DFT results

Q: What does MS-B86bl give for Y4FeRuNi2 (space group I4/mmm) (-2.25% biaxial strain in the (110) plane)?
A: The density of states within about 0.2 eV of the Fermi level is 0.391 states/eV per atom.

Q: What does r2SCAN meta-GGA give for Ta5Rh (space group P4/mmm)?
A: The lowest optical phonon at the zone centre (negative if imaginary) is 72.22 cm⁻¹.

Q: What does SevenNet-0 (machine-learned potential) give for YSc3Ag4 (space group P4/mmm)?
A: The volume is 21.4 Å³/atom.

Task: estimate the DFT-LDA result for BeCdZn4S2TeSe3 (space group P1) (remark: doubtful: it includes the strain energy of another functional's geometry).
Answer: energy of mixing from Be2Zn4S2TeSe3 and Cd2Zn4S2TeSe3 in the C2 structure -5.967 meV/atom